compound & case & method & breaking nickel–carbon bond distance [Å] & MBO of the breaking Ni–C bond & breaking hydrogen–bromine bond distance [Å] & MBO of the breaking H–Br bond & r_Ni–Br (forming bond) [Å] & Ni–Br Mayer bond order (forming bond) \\
\hline
transition state of the gas-phase protolysis Ni(CH2CHCH2)Cp + HBr → Ni(CH2CHCH2)Br + CpH & on the S = 0 spin surface & ωB97X-D3(BJ) & 2.12 & 1.74 & 1.87 & 0.43 & 3.57 & 0.06 \\